Simulation summary

a bilayer of α-In2Se3-type Ga2S3 (fourfold side down) on α-In2Se3-type Ga2S3 (fourfold side up) in AcBbA BcCaB stacking, sites lettered from the bottom, anions in capitals; optB86b-vdW (remark: not checked against measurements); valence-band maximum (VBM) vs. vacuum above the slab -6.927 eV; CBM vs. vacuum (top surface) -5.375 eV
product complex of the gas-phase abstraction Pt(acac)2 + OH → Pt(CH3C(O)CHC(CH2)O)(acac) + H2O, doublet; acac: acetylacetonate; r2SCAN-D4//ωB97X-D3(BJ) (remark: not checked against measurements); relative enthalpy at 298 K (vs. separated reactants) -135.1 kJ mol⁻¹
non-crystalline InGaZnO$_{4}$ formed by cooling at 3 kelvin per picosecond, Zn atom (with a share of the trapped electrons; neighbours O at 1.97, 2.03 and 2.18 Å; nearest metal Ga at 2.44 Å; 1.89 Å from the defect) at an O vacancy holding one H (charge -1; as H on metal; the missing O was bonded to 1 In, 1 Ga and 2 Zn; nearest metals Ga at 1.7 Å, Zn at 1.9 Å, In at 2.4 Å, Zn at 2.5 Å and Ga at 3.5 Å); r²SCAN (remark: a learned potential made the glass; it may ionize in a larger cell; metals trap two of the electrons, and in HSE06 such forms are almost never as stable as charge +1); change in atomic-sphere s occupancy Δn$_{s}$ (same atom, with the defect minus without) 0.09
HMe-amd adsorbed on Cu(111), HMe-amd: N,N'-dimethylacetamidine; optB88-vdW//rev-vdW-DF2 (remark: the same calculation in rev-vdW-DF2 missed its lab check); chemisorption or physisorption energy (negative if bound) -1.09 eV; formation energy (gas-phase references: CH$_{4}$, NH$_{3}$, H$_{2}$) 3.40 eV